We ran PW6B95-D3(BJ)//ωB97X-D3(BJ) on the gas-phase formation of Ni(CH₂CHCH₂)Cl and Al(CH₂CHCH₂)Cl₂ from Ni(CH₂CHCH₂)₂ and AlCl₃ via ligand exchange (remark: not checked against measurements) and found that its ΔH_r(T = 298 K) is 109.3 kJ/mol.
We ran transition-state theory on optB88-vdW//r2SCAN+rVV10 on the reaction Hf(NMe2)4 → C8H23HfN4* + H* (by C-H scission; Hf(NMe2)4 = tetrakis(dimethylamido)hafnium) at a full inhibitor layer of 3-hexyne (bound by hexyne → C6H9* + H*; 2.6 per nm²) on bare TiSi₂(001) in the C54 phase (1.57 nm² cell, gas at 10 Pa) (remark: not checked against measurements; the slab has a lower form; with estimated vibrations) and found that its Arrhenius activation energy E_a with the adsorbed state as initial state, T = 250 °C is 1.58 eV, its log k (base 10, k in s⁻¹) for the surface reaction from the adsorbed state at 250 °C is -7.1 and its log10 of the reactive uptake coefficient at 250 °C is -19.2.
We ran optB88-vdW//rev-vdW-DF2 on the reaction Rh(acac)(cod)(g) + 1/18 (CH3)3CNH2(g) → Rh(s) + 25/18 CH3CCH(g) + CH2CO(g) + 3 C2H4(g) + 1/18 HCN(g) + CO(g) (acac: acetylacetonate, cod: 1,5-cyclooctadiene) (remark: this method missed its lab check, putting depositions too far uphill) and found that its reaction energy from total electronic energies is 6.68 eV, its Gibbs free energy of reaction at 200 °C and 1 bar partial pressure of each gas is 1.50 eV, its Gibbs free energy of reaction at 300 °C and 1 bar partial pressure of each gas is 0.54 eV and its Gibbs free energy of reaction at 400 °C and 1 bar partial pressure of each gas is -0.41 eV.
We ran r2SCAN+rVV10 on the etch step *RuO + *Cl → RuOCl(g) (the Ru is an adatom, and takes Cl from the terrace) on Ru(0001) with 6.0 Cl per nm² on its terrace (1.01 nm² cell) (remark: other bonds change too) and found that its Bader charge of the reacting Cl at the TS is -0.46 e.
When an H atom (of a hydroxyl; nearest O at 0.986 and 1.80 Å; its O has In at 2.22 Å (which has 5 O), In at 2.30 Å (6 O), In at 2.45 Å (6 O)) at interstitial H (charge +1; as a hydroxyl; nearest metals In at 2.6 Å, Ga at 2.6 Å, In at 2.6 Å, Ga at 2.6 Å and In at 2.9 Å) in a-InGaZnO (In:Ga:Zn = 2:1:1) is calculated with HSE06 on r2SCAN geometries (remark: such values missed their lab check, which had only other elements; a learned potential made the glass; includes a lasting rearrangement of the glass), the ²H quadrupole coupling constant C_Q is 0.234 MHz and the asymmetry parameter η of the electric field gradient tensor is 0.10.
We ran r2SCAN meta-GGA on a Zn atom (bonded to 4 O at 1.92 to 1.97 Å) in a-In-Zn-O (cation ratio In:Zn = 5:1) (defect-free, quenched sample 2) (remark: such values missed their lab check; a learned potential made the glass) and found that its ⁶⁷Zn quadrupole coupling constant (C_Q) is -16.8 MHz and its asymmetry parameter η of the electric field gradient tensor is 0.20.
When the gas-phase dissociation HfCpMe2⁺ → HfMe2⁺ + Cp is calculated with ωB97M-V//ωB97X-D3(BJ) (remark: not checked against measurements), the dissociation energy at 0 K is 4.95 eV.
We ran r2SCAN meta-GGA on a Si dangling bond (backed by three Si, a model of the Pb1 centre) near the interface of structural model 4 of the Si(001)/SiO₂ interface (0.8 Å into the Si from interface 2) (remark: one site in one model; one charge is only metastable; the same calculation in HSE06 failed its lab check) and found that its thermodynamic charge-state transition energy (+1/0) from the top of the silicon valence band is -0.29 eV and its thermodynamic charge-state transition energy (0/-1) from the top of the silicon valence band is 0.79 eV.
We ran r2SCAN+rVV10 on a surface O atom (bonded to H and Si, and to Al of the adsorbate; donating an H bond to O; level with the adsorbate-free surface's top heavy atom) beside intact adsorbed AlEt3 on Si(100)-2×1 surface saturated with H–Si–Si–OH dimers, all oriented the same way within a row (coverage 0.85 per nm²) and found that its bond distance R(O–H) is 0.98 Å, its bond distance R(O–Si) is 1.72 Å, its distance from surface O to the bonded Al atom of the adsorbate is 1.95 Å and its donated H-bond length (H···O) is 2.03 Å.
We ran rev-vdW-DF2 on the elementary step CoH(PF₃)₂* + * → Co(PF₃)₂* + H* on Co(0001) and found that its stretched Co-H bond length in the TS geometry (bond breaking) is 2.77 Å, its absolute value of the transition-state imaginary frequency, frozen slab is 488 cm⁻¹, its net Bader charge of the adsorbate at the transition state is -0.47 e and its zero-point energy contribution to the forward activation barrier is -0.04 eV.
We ran HSE06 on r2SCAN+rVV10 geometries on a free-standing (110) film of 6 cation layers cut from tetragonal (P42/nmc) HfO2 (indexed on a 3.6 × 3.6 × 5.2 Å cell, in-plane lattice relaxed, with areas as cut, bare, held to its symmetry) (remark: not checked against measurements) and found that its bulk energy of the parent phase with respect to monoclinic P21/c bulk is 154.7 meV per cation.
We ran rev-vdW-DF2 on solid Ga(C5H10NOS)(Et)2 (C5H10NOS has SMILES CCN(CC)C(=O)[S-]) (molecular crystal, space group P21/c, 4 formula units per primitive cell, hypothetical packing copied from the In analogue) and found that its mean distance between bonded gallium and sulfur atoms is 2.386 Å, its mean distance between bonded gallium and carbon atoms is 1.989 Å, its closest intermolecular C···H contact is 2.63 Å, its closest intermolecular S···O contact is 3.15 Å, its nearest H–H distance between neighbouring molecules is 2.16 Å and its closest intermolecular Ga···O contact is 2.09 Å.